Calculated properties

| compound | space group | case | theory | remark | lattice constant a [Å] | mean distance from the doped site to its 6 nearest neighbours [Å] | change in volume per atom [%] |
|---|---|---|---|---|---|---|---|
| HfCr3N4 | Pm-3m | Zr substituting for Cr, 1 in 12 | PBEsol | not the ground state | 4.276 | 2.219 | 1.757 |